DFT results

[PBEsol] Mg1 Rh2 Ta1 [P4/mmm, No. 123]: θ_D from elastic constants = 301.7 K
[PBEsol] Ag2 Au1 Zr1 [I4/mmm, No. 139]: θ_D from elastic constants = 246.6 K
[MACE-MPA-0 (machine-learned potential)] Al1 B2 Ga1 In1 N5 [Cm, No. 8]: θ_D from elastic constants = 687.8 K
[PBEsol] ordered TiPtGe0.5Sn0.5 [R3m, No. 160]: θ_D from elastic constants = 312.5 K
[PBEsol] Ag2 Cd1 Cl6 Sn1 [R3, No. 146]: θ_D from elastic constants = 147.2 K
[SevenNet-0 (machine-learned potential)] Cu1 La1 Pt2 Zn2 [Cccm, No. 66]: θ_D from elastic constants = 217.5 K
[PBEsol] Fe1 Nb5 [Cmmm, No. 65]: θ_D from elastic constants = 363.7 K
[PET-OMat-S (machine-learned potential)] InAlB2P4 [Pmm2]: θ_D from elastic constants = 522.9 K
[PBEsol] ordered Mg0.5Cd0.5As2 [P222_1, No. 17], (2,2) superlattice: θ_D from elastic constants = 216.7 K
[PBEsol] Hf1 Pd2 Pt1 [I4/mmm, No. 139]: θ_D from elastic constants = 320.4 K
[LDA] Cd2 Se2 Te1 Zn1 [I-4m2, No. 119]: θ_D from elastic constants = 199.6 K
[PBEsol] C1 Ge1 Mo2 [R3m, No. 160]: θ_D from elastic constants = 431.9 K
[PBEsol] Be2 Se4 Te1 Zn3 [R3m, No. 160]: θ_D from elastic constants = 307.1 K
[PBEsol] Pt3 Ti2 [C2/m, No. 12]: θ_D from elastic constants = 323.6 K
[LDA] As4 Ca1 Mg5 [P-3m1, No. 164]: θ_D from elastic constants = 361.0 K
[PBEsol] Al5 Mo3 [Cmmm, No. 65]: θ_D from elastic constants = 480.5 K